First-principles data

| crystal | system | functional | remark | minimum bond distance r_min(Ni–Si) [Å] | max. Ni-Si bond distance [Å] | Ni(surface)-Si(adsorbate) bond distance [Å] |
|---|---|---|---|---|---|---|
| clean NiSi(010) (Pnma setting, b the shortest axis) | surface Ni atom (bonded to 3 Si, and to Si of the adsorbate; 0.1 Å below the adsorbate-free surface's top heavy atom) beside intact adsorbed SiH2, adsorbed at a surface density of 0.89 × 10¹⁴ per cm² | r²SCAN+rVV10 | the thin slab distorts; the surface is metastable, as it has a lower form; at best metastable, as a reacted form is lower; a bond of the surface opens | 2.25 | 2.29 | 2.27 |